First-principles data

Q: What does HSE06 give for the Li-Nb-Fe-Sn compound LiNbFeSn (F4̄3m, No. 216)?
A: The calculated direct gap Eg,dir is 1.812 eV.